Computed values

* Rb2LiZrOF5 (I4mm): r2SCAN+D3(BJ)-ATM ΔH_f -3.4 eV atom⁻¹
* In5AlN3P3 (P3m1), +3.6% shear strain between [0001] and [1-100]: DFT-PBEsol lowest ω_opt(Γ) (< 0 if imaginary) 32.72 cm^-1